Calculated properties

barium gallium selenide (BaGa2Se4) (Cccm, no. 66) (+2.25% biaxial strain in the (010) plane, other dimensions held) was studied in PBEsol, where its electron band mass equals 0.39 m_0. AsN3Zn2 (Cmc2_1, no. 36) was studied in PBEsol, where its electron band mass equals 0.18 m_0. B2CaSe4 (I4/m, no. 87) was studied in MS2, where its electron band mass equals 0.92 m_0. scandium(III) fluoride (P6_3/mmc, no. 194) was studied in r²SCAN (remark: doubtful), where its electron band mass equals 3.41 m_0. indium thallium fluoride (InTlF6) (R-3, no. 148) was studied in r²SCAN (remark: doubtful: it relaxed to a cell whose proportions differ from the given one's by over 8%), where its electron band mass equals 0.53 m_0. Within mBJ, AlO8RbSe2 (P-3m1, no. 164) (at 12 GPa) is found to have an electron band mass of 0.62 m_0. BrF3PdTl2 (Amm2, no. 38) was studied in WC, where its electron band mass equals 0.92 m_0. Within PBEsol, barium strontium hafnium oxide (BaSrHf2O6) (R3m, no. 160) (on the lattice of BaSrTi2O6) is found to have an electron band mass of 0.41 m_0.